Computed values

| Compound | Space group | Functional | net magnetization [μ_B/atom] |
|---|---|---|---|
| B1 Ga1 O4 Sr1 | Cc | r2SCAN | 0.00 |
| H3 Li1 Pb1 | Pm-3m | r2SCAN | 0.00 |
| Cl8 Th1 Zr1 | I-4 | r2SCAN+rVV10 | 0.00 |
| K3Cu4Fe2S6 | C2/m | r2SCAN | 0.00 |
| α-CsPbI3 | Pm-3m | PBE | 0.00 |
| Li2 N3 Re1 | Cmc2_1 | PBE | 0.00 |
| Ba1 Cr2 I1 O3 | P2_1/m | r2SCAN+rVV10 | 0.05 |
| Ba1 Cd1 Pb1 | Pnma | PBE | 0.00 |
| Ca1 O4 Sb2 | P4/mmm | r2SCAN+rVV10 | 0.00 |
| VB2N2 | P63/mmc | r2SCAN | 0.00 |
| Cu2 Ge1 Se3 | P1 | r2SCAN | 0.00 |
| Cu2MgO4 | C2/m | r2SCAN | 0.00 |
| Al1 Cr1 H2 O4 | P3m1 | r2SCAN+rVV10 | 0.00 |
| Ga1 H1 Mn3 | P4mm | r2SCAN | 0.00 |
| K2 Si1 Zn1 | Cmcm | r2SCAN | 0.00 |
| Ba1 Cu1 O2 | Cmcm | HSE06 | 0.00 |
| Ge1 Ni2 Y2 | Immm | r2SCAN | 0.00 |
| Cu4Ni5O9 | C2/m | r2SCAN | 0.00 |
| Cl3 Cs1 Sr1 | Imma | r2SCAN | 0.00 |
| TiSnF8 | Pc | r2SCAN+rVV10 | 0.00 |
| RbCu2F7 | P4/nbm | r2SCAN | 0.00 |
| MoTeSe | P-3m1 | r2SCAN+rVV10 | 0.00 |
| As2 Fe1 Ni1 | P2_1/m | r2SCAN | 0.00 |
| ordered In0.5Al0.5P | Cm | r2SCANh | 0.00 |
| pseudobrookite-type CoTi2O5 | - | PBE | 0.00 |
| B4 P4 W9 | P-4m2 | r2SCAN | 0.00 |
| Bi2 O2 S1 | Pnma | r2SCAN+rVV10 | 0.00 |
| Au3 Bi2 Na1 Rb2 | R3m | r2SCAN+rVV10 | 0.00 |
| LaThPS3 | P21/m | r2SCAN | 0.00 |
| Ge1 Li2 O3 | Aem2 | r2SCAN | 0.00 |
| Ba2 Br4 Cs3 Sb1 | R-3m | r2SCAN+rVV10 | 0.00 |
| Cs2 Li1 O4 V1 | Cmc2_1 | PBE | 0.00 |